bridgmanite (MgSiO3) in Pnma; LDA (remark: doubtful); E − E(Pbcn) 87.65 meV/atom
rutile GeO2, started as Pnnm; PBEsol; E − E(Pbcn) -24.46 meV/atom